First-principles data

At the optB88-vdW//r²SCAN+rVV10 level, the reaction [C6H5S]* + Hf(NMe2)4 → NMe2* + [C6H5S]Hf(NMe2)3 (Hf(NMe2)4 = tetrakis(dimethylamido)hafnium) at a full inhibitor layer of benzenethiol (bound by PhSH + OH* → C6H5S* + H2O; 4.2 per nm²) on amorphous HfO2 with 6.7 OH per nm² (1.19 nm² cell) (remark: not checked against measurements; one patch of a glass that a learned potential made) shows a reaction energy (from the separated reactants to the adsorbed products) of -0.89 eV and a reaction energy (from the separated reactants to the separated products) of 0.14 eV.

At the HSE06-D3(BJ)//r²SCAN+rVV10 level, the reaction O-H* + WCl5 → O-WCl4* + HCl at a full inhibitor layer of bis(dimethylamino)dimethylsilane (bound by SiMe2(NMe2)2 + H* → SiC4H12N* + C2H7N; 2.1 per nm²) on amorphous SiO2 with 4.1 OH per nm² (1.45 nm² cell) (remark: not checked against measurements; one patch of a glass that a learned potential made; the slab has a lower form) shows a reaction energy (from the separated reactants to the adsorbed products) of -0.13 eV and a reaction energy (from the separated reactants to the separated products) of 0.17 eV.

At the r²SCAN+rVV10 level, the reaction MoO2Cl2 → MoOCl2* + O* at a full inhibitor layer of trimethoxy(propyl)silane (bound by Si(nPr)(OMe)3 → SiC6H15O3* + ½ H2; 1.9 per nm²) on clean (0001) surface of ruthenium (supercell area of 1.57 nm²) (remark: not checked against measurements; the inhibitors move aside, over an unknown barrier) shows a reaction energy (from the separated reactants to the adsorbed products) of -2.82 eV.

According to RPBE//rev-vdW-DF2, the reaction Si2H6* → 2 SiH3* on Si-terminated ZrSi2(021) (axes c < a < b) (remark: not checked against measurements; a pose with a barely broken bond is lower) has a reaction energy (each species adsorbed separately) of -1.82 eV.

At the optB88-vdW//r²SCAN+rVV10 level, the reaction O-H* + Ru(PhEt)(Et-chd) → O-Ru(Et-chd)(PhEt·H)* (Ru(PhEt)(Et-chd) = (1-ethyl-1,4-cyclohexadiene)(ethylbenzene)ruthenium) on (0001) surface of β-Si3N4 with 6.0 OH and 6.0 NH groups per square nanometre (supercell area of 1.50 nm²) (remark: not checked against measurements; the slab has a lower form) shows a reaction energy (from the separated reactants to the adsorbed products) of -0.43 eV.

According to optB88-vdW//r²SCAN+rVV10, the reaction Cl* + SiHCl3 → H* + SiCl4 on Cl-terminated Si(100)-(2×1), one Cl per surface dimer atom (supercell area of 1.18 nm²) (remark: not checked against measurements) has a reaction energy (from the separated reactants to the adsorbed products) of -0.37 eV, a reaction energy (from the separated reactants to the separated products) of 0.07 eV and a desorption energy of the gaseous product of 0.44 eV.

According to rev-vdW-DF2, Co(CO)2* dissociation into Co(CO)* and CO* on Co(0001) (remark: this method puts whole depositions too far uphill) has a reaction energy (each species adsorbed separately) of 0.17 eV.

At the rev-vdW-DF2 level, the Pt(111) surface step from PtO(acac)* to Pt(acac)* + O* (acac: acetylacetonate) (remark: this method puts whole depositions too far uphill) shows a reaction energy (each species adsorbed separately) of -0.07 eV.

According to rev-vdW-DF2//r²SCAN+rVV10, the reaction O-H* + Mo(NtBu)2(NMe2)2 → O-Mo(NtBu)(NHtBu)(NMe2)2* (Mo(NtBu)2(NMe2)2 = bis(tert-butylimido)bis(dimethylamido)molybdenum) on hydroxylated monoclinic ZrO2(-111), with 4.5 bridging OH per nm² (1.33 nm² cell) (remark: not checked against measurements; the product is barely a minimum) has a reaction energy (from the separated reactants to the adsorbed products) of -1.40 eV.

At the ωB97M-V//r²SCAN+rVV10 level, the reaction Si-H* + MoO2Cl2 → Si-(MoO2Cl2·H)* on (0001) face of 4H-SiC with a single hydrogen atom on every outermost silicon (supercell area of 0.98 nm²) (remark: not checked against measurements; on the hexagonally stacked one of this polytype's two terraces) shows a reaction energy (from the separated reactants to the adsorbed products) of -0.90 eV.

At the RPBE//rev-vdW-DF2 level, the elementary step SiFI* + * → SiI* + F* on NiSi2(111) with Si termination (remark: not checked against measurements) shows a reaction energy (each species adsorbed separately) of -0.29 eV.

At the optB88-vdW//rev-vdW-DF2 level, the reaction step from N(CH3)2* and CH3OH* to HN(CH3)2* and CH3O* on the Mo(110) facet (remark: not checked against measurements) shows a reaction energy (each species adsorbed separately) of -0.87 eV.

At the optB88-vdW//rev-vdW-DF2 level, SiH2F2* -> SiH2F* + F* on δ-Ni2Si(100) with Ni termination, in the b < a < c setting (remark: not checked against measurements) shows a reaction energy (each species adsorbed separately) of 0.48 eV.

At the optB88-vdW//rev-vdW-DF2 level, IrH(PF3)* dissociation into IrH* and PF3* on Ir(111) (remark: this method puts whole depositions too far uphill) shows a reaction energy (each species adsorbed separately) of 0.04 eV.

At the RPBE//r²SCAN+rVV10 level, the ligand transfer F* + Si(CH3)4 → CH3* + SiF(CH3)3, which hands CH3 to a top Mg atom (originally bonded to 5 F) on MgF2(110) slab (cell area 1.58 nm²) (remark: not checked against measurements; the ligand ends on another atom) shows a reaction energy (from the separated reactants to the separated products) of 1.43 eV and a desorption energy of the gaseous product of -0.59 eV.

According to rev-vdW-DF2//r²SCAN+rVV10, the reaction [C5H7O2]* + Hf(NMe2)4 → NMe2* + [C5H7O2]Hf(NMe2)3* (Hf(NMe2)4 = tetrakis(dimethylamido)hafnium) at a full inhibitor layer of acetylacetone (enol) (bound by Hacac → C5H7O2* + ½ H2; 2.7 per nm²), less one molecule per cell, on bare Cu(111) (1.48 nm² cell) (remark: not checked against measurements; a product has no bond to the surface, and might desorb) has a reaction energy (from the separated reactants to the adsorbed products) of -1.67 eV.

At the rev-vdW-DF2 level, the dissociation of adsorbed CHCHCHCO into adsorbed CCHCHCO and H on Rh(111) (remark: not checked against measurements) shows a reaction energy (each species adsorbed separately) of -0.30 eV.

At the r²SCAN+rVV10 level, the reaction aniline → NHPh* + H* (by N-H scission, with the H going to the surface's O) on W(110) + (2×1)-O(3-fold hollow) at θ = 1/2 (supercell area of 1.13 nm²) (remark: not checked against measurements) shows a reaction energy (from the separated reactants to the adsorbed products, with the surface annealed) of -0.84 eV.

According to RPBE//rev-vdW-DF2, CHCHC(CHC)CHC* dissociation into CCHCCHC* and C2H2* on Ni(111) (remark: not checked against measurements) has a reaction energy (each species adsorbed separately) of -0.09 eV.

According to r²SCAN+rVV10, the reaction NH3(g) → NH2* + H* (dissociative adsorption; NH2 goes to the Ga atom and H to the N atom) at two bonded surface atoms (bare Ga and bare N) on clean Al0.25Ga0.75N(10-10) (1.29 nm² cell) (remark: not checked against measurements; one random arrangement of the alloy) has a reaction energy (from the separated reactants to the product) of -2.15 eV.

According to rev-vdW-DF2 on r²SCAN+rVV10 geometries, the reaction Si-C + HBr → Si-Br + H-C of one molecule with one Si-C bond in a-SiBCN containing 8 at.% H (Si28B24N54C8H10 cell) (at one 1.89 Å bond picked for a low transition state and as typical, with the attacked Si bonded to 2 N and 2 C, and the leaving C to 1 B and 3 Si at angles of 81°, 103° and 115° to the bond) (remark: the same calculation in r2SCAN+rVV10 missed its lab check on reaction energies; the glass is a bond-switching model; other bonds change too; this glass's gap and easiest reactions may be those of defects; the molecule splits at another bond first) has a reaction energy (from the free gas and the empty glass, negative if favourable) of -0.09 eV.

According to rev-vdW-DF2 on r²SCAN+rVV10 geometries, the reaction Si-O + H2 → Si-H + H-O of one molecule with one Si-O bond in FSG dielectric (SiOF) with [F] = 7 at.% (Si36F8O68) (lowest value found among bonds of this type) (remark: the same calculation in r2SCAN+rVV10 missed its lab check on reaction energies; the glass is a bond-switching model) has a reaction energy (from the free gas and the empty glass, negative if favourable) of 0.66 eV.

According to r²SCAN+rVV10//rev-vdW-DF2, the dissociation step SiO(a) → O(a) + Si(a) on a C54-type TiSi2(111) slab terminated by Si (remark: not checked against measurements; the surface itself rearranges) has a reaction energy (each species adsorbed separately) of -0.20 eV.

At the HSE06-D3(BJ)//r²SCAN+rVV10 level, the reaction Ru(tmm)(CO)3 → Ru(tmm)(CO)2* + CO (Ru(tmm)(CO)3 = tricarbonyl(trimethylenemethane)ruthenium) at a full inhibitor layer of 3-hexyne (bound by hexyne + H* → C6H11*; 2.7 per nm²), less one molecule per cell, on OH-terminated amorphous TiO2 (4.1 OH nm⁻²) (supercell area of 1.46 nm²) (remark: not checked against measurements; one patch of a glass that a learned potential made) shows a reaction energy (from the separated reactants to the adsorbed products) of 0.61 eV.

According to rev-vdW-DF2, the reaction C2H4* → 2 CH2* on Al-terminated Al3Ti(110) (remark: not checked against measurements) has a reaction energy (each species adsorbed separately) of -0.24 eV.

At the optB88-vdW//rev-vdW-DF2 level, the reaction H2* → 2 H* on Si-terminated tetragonal MoSi2(112) precovered with 16.9 F per nm² (A = 1.24 nm²) (remark: not checked against measurements; the surface itself rearranges; may include a further rebuilding of the surface) shows a reaction energy (each species adsorbed separately) of 0.13 eV.

At the HSE06-D3(BJ)//r²SCAN+rVV10 with a ωB97M-V cluster correction level, the reaction F* + H* → HF(g) (recombinative desorption) at two bonded surface atoms (Ge-F and Ge-H) on otherwise hydrogen-covered silicon (110) surface (surface supercell of 1.25 nm²) (remark: not checked against measurements) shows a reaction energy (to the separated products) of 1.89 eV, a reaction energy (to the adsorbed products, before desorption) of 1.64 eV and a desorption energy of the gaseous product of 0.25 eV.

According to optB88-vdW//rev-vdW-DF2, bond cleavage in CH3C(CH2)NH2* yielding CH2C(CH2)NH2* and H* on the Mo/N-terminated (001) facet of β-phase Mo2N (remark: not checked against measurements; the program warned about an electronic state) has a reaction energy (each species adsorbed separately) of -0.33 eV.

According to RPBE//rev-vdW-DF2, CH3NCHC* → CH2NCHC* + H* on Co/Si-terminated CoSi(100) (remark: not checked against measurements) has a reaction energy (each species adsorbed separately) of 1.09 eV.

At the PBE0-D3(BJ) on r²SCAN+rVV10 geometries level, the reaction Si-O + H2O → Si-OH + H-O of one molecule with one Si-O bond in glassy HfSiO4 (one typical bond, r = 1.62 Å, θ(Si–O–Si) = 140°, nearest neighbors of attacked Si: 4 O, of leaving O: 2 Si) (remark: the same calculation in r2SCAN+rVV10 missed its lab check on reaction energies; a learned potential made the glass; other bonds change too; the search is unsure in glasses with a metal) shows a reaction energy (from the free gas and the empty glass, negative if favourable) of 0.19 eV.

At the optB88-vdW//rev-vdW-DF2 level, SiCl2CH3* → CH3* + SiCl2* on Si-terminated RhSi(011) (MnP-type, b < a < c) (remark: not checked against measurements) shows a reaction energy (each species adsorbed separately) of -0.49 eV.

According to r²SCAN on r²SCAN+rVV10 geometries, the reaction Si-N + H2 → Si-H + H-N of one molecule with one Si-N bond in a-SiOCN containing 11 at.% H (Si40O40N18C10H14 cell) (one bond of length 1.75 Å, chosen for low product energy, between the attacked Si (bound to 2 O and 2 N) and the departing N (bound to 3 Si, at 125° and 126° to the bond)) (remark: the same calculation in r2SCAN+rVV10 missed its lab check on reaction energies; the glass is a bond-switching model) has a reaction energy (from the free gas and the empty glass, negative if favourable) of -0.17 eV.